Calculated properties

Crystal  Space group  Method  Calculated monolayer bandgap Eg [eV]
Sn2Se3  P-3m1  r²SCAN+rVV10  0.00